α-cristobalite SiO$_2$(101) slab bearing 4.9 single silanols (≡Si-OH) per square nanometer of surface, band of the antisymmetric N-C stretch of CH3 bonded to N (mixed with the rock of CH3 bonded to N; 3 modes per cell) at the reacting site after the step O-H* + Mo(NMe2)4 → O-Mo(NMe2)3* + HNMe2, A$_{cell}$ = 1.6 nm² | r2SCAN+rVV10 (remark: such values missed their lab check in r2SCAN+rVV10; the product may have lower forms) | ω$_{harm}$ (intensity-weighted mean): 1166 1/cm
hydroxylated monoclinic HfO2(-111), with 2.3 terminal OH and 2.3 bridging OH per nm², band of the antisymmetric Mo-Cl stretch of Cl bonded to Hf and Mo (one mode per cell) at the reacting site after the step O-H* + MoOCl4 → O-MoOCl3* + HCl, 1.3 nm² cell | rev-vdW-DF2 (remark: such values missed their lab check in r2SCAN+rVV10; other bonds also changed, which the equation doesn't show; the product may have lower forms; less sure, as it couples to atoms that were held) | harmonic normal-mode frequency: 346 1/cm
NH$_2$/H-terminated AlN(10-10) (one NH$_2$ on each surface Al, one H on each surface N), band of the N-H stretch of NH bonded to three Al (one mode per cell) at the reacting site before the step N-H* + N-Hf(NH2)3* → (N)2Hf(NH2)2* + NH3 (earlier: HfCl4 binds at N-H and loses Cl as HCl, then NH3 replaces the grafted group's Cl with NH2, releasing HCl (three times)), A$_{cell}$ = 0.9 nm² | r2SCAN+rVV10 | harmonic normal-mode frequency: 3407 1/cm | anharmonic frequency (Morse estimate): 3247 1/cm | ν̃_harm with H replaced by ²H: 2487 1/cm
beta-Si$_3$N$_4$, Ge$_{\mathrm{Si}}$–Mg$_{\mathrm{Si}}$, charge -1, Cs symmetry, local vibrational mode: the 2nd highest of 2, mostly of atoms other than the defect's Mg | r2SCAN meta-GGA | mode frequency (harmonic): 1198 1/cm
a-InGaZnO$_4$ (6.9 OH/nm²), band of the bend of OH bonded to Ga and In (the lower in wavenumber of 2 such; one mode per cell) at the reacting site before the step O-H* + O-SiH3* → (O)2SiH2* + H2 (earlier: SiH3(NiPr2) binds at O-H and loses NiPr2 as HNiPr2), A$_{cell}$ = 1.2 nm² | r2SCAN+rVV10 (remark: such values missed their lab check in r2SCAN+rVV10; one small patch, and a learned potential made the glass; less sure, as it couples to atoms that were held) | harmonic normal-mode frequency: 417 1/cm | ν̃_harm with H replaced by ²H: 308 1/cm
Si$_{0.5}$Ge$_{0.5}$(100) with every dimer's Si capped by OH and its Ge by H, the OH groups on alternate sides of the row, band of the Si-O stretch of OH bonded to Si (mixed with the bend of OH bonded to Si; motion of the slab's own bonds; the higher in wavenumber of 2 such; one mode per cell) at the reacting site before the step O-H* + Hf(NMe2)4 → O-Hf(NMe2)3* + HNMe2, A$_{cell}$ = 1.2 nm² | rev-vdW-DF2 (remark: one random arrangement of the alloy) | harmonic normal-mode frequency: 853 1/cm
h-BN (space group P6$_3$/mmc), N$_{\mathrm{B}}$–Vac$_{\mathrm{B}}$, at the measured lattice, charge 0, Cs symmetry, local vibrational mode: the only one, mainly a stretch of N-N | HSE06 hybrid DFT (remark: may lie within the host's longitudinal optical band) | mode frequency (harmonic): 1633 1/cm
clean (2 × 1) Si(001) surface, band of the bend of SiH bonded to C and two Si (mixed with the C-Si stretch of SiH2 bonded to C and Si; skeletal bend at C bonded to four Si; the highest in wavenumber of 3 such; one mode per cell) at the reacting site after the step Si2H6(g) → Si2H5* + H* (at the two atoms of one dimer (bare Si and bare C)), A$_{cell}$ = 2.4 nm² | DFT (PBEsol) (remark: the product may have lower forms) | harmonic normal-mode frequency: 786 1/cm